Calculated properties

Q: What does r2SCAN meta-GGA give for AgAuNiSn₂ [P3m1]?
A: The E_form is 0.04 eV/atom.

Q: What does PET-OMAD-S (machine-learned potential) give for CsKNa2Mg4P4 [I4mm]?
A: The bulk modulus B0 is 25 GPa.

Q: What does HSE06 hybrid DFT give for IrMgSn₂ [Cmcm] (+3% uniaxial deformation along [001])?
A: The calculated band-gap energy is 0.00 eV.

Q: What does r²SCAN+rVV10 give for Se₈TaW₃ [P6̄m2] (-1.6% isotropic strain within the (0001) plane)?
A: The length of lattice vector a is 3.293 Å, the length of lattice vector c is 26.36 Å, the calculated density is 9.150 g/cc, the average nearest-neighbor distance is 2.539 Å, the minimum distance from Se to its nearest neighbors is 2.532 Å and the largest Se–ligand distance in the first coordination shell is 2.562 Å.